Computed values

We ran r2SCAN meta-GGA on Ti₄Cr₂AlSn in Pmmm, No. 47 and found that its D_calc is 5.51 g/cc, its energy relative to competing phases is 106 meV atom⁻¹, its cohesion energy is 4.26 eV atom⁻¹ and its DOS(EF) is 0.78 per eV per atom.
When tin monocarbide (SnC) in R3̄m, No. 166 is calculated with r2SCAN+rVV10, the D_calc is 6.58 g/cc, the energy relative to competing phases is 802 meV atom⁻¹, the cohesion energy is 4.79 eV atom⁻¹ and the DOS(EF) is 0.09 per eV per atom.
When GeSiSe4 in P-42m is calculated with r2SCAN+rVV10, the D_calc is 4.53 g/cc, the energy relative to competing phases is 49 meV atom⁻¹ and the cohesion energy is 3.63 eV atom⁻¹.
We ran r2SCAN meta-GGA on Ir₄Si₃ in R3̄m, No. 166 and found that its D_calc is 14.19 g/cc, its energy relative to competing phases is 39 meV atom⁻¹, its cohesion energy is 6.73 eV atom⁻¹ and its DOS(EF) is 0.18 per eV per atom.
When BaMgTiTe4 in I-4 is calculated with r2SCAN+rVV10, the D_calc is 4.66 g/cc, the energy relative to competing phases is 148 meV atom⁻¹ and the cohesion energy is 3.82 eV atom⁻¹.
When Cd₃In₂S₆ in R3, No. 146 is calculated with r2SCAN+rVV10, the D_calc is 4.46 g/cc, the energy relative to competing phases is 60 meV atom⁻¹ and the cohesion energy is 3.27 eV atom⁻¹.
We ran r2SCAN meta-GGA on FeScGaAlN4 in Pc and found that its D_calc is 4.44 g/cc, its energy relative to competing phases is 151 meV atom⁻¹ and its cohesion energy is 5.29 eV atom⁻¹.
When Ta₁₀Au in I4/mmm, No. 139 is calculated with r2SCAN meta-GGA, the D_calc is 16.87 g/cc, the cohesion energy is 7.56 eV atom⁻¹ and the DOS(EF) is 1.014 per eV per atom.